Computed values

r2SCAN+rVV10 gives a single H adatom on clean ZrN(100) (remark: this method missed its lab check on barriers; the program warned about an electronic state) a hopping diffusion barrier in the easiest direction of 0.303 eV. RPBE predicts that an adsorbed Ag monomer on compressively strained Au(111) (1.5%, biaxial) (remark: not checked against measurements) has a hopping diffusion barrier in the easiest direction of 0.064 eV. RPBE predicts that a single W adatom on Ru(0001) with 0.25 ML Zr substituted into the top layer (remark: not checked against measurements; the added element's arrangement is assumed) has a hopping diffusion barrier in the easiest direction of 2.293 eV. RPBE predicts that an Al adatom on W(211) (remark: the same calculation in r2SCAN+rVV10 missed its lab check on barriers) has a hopping diffusion barrier in the easiest direction of 0.432 eV, a hopping diffusion barrier in the second easiest direction of 1.574 eV and a barrier for exchange with a surface atom of 2.147 eV.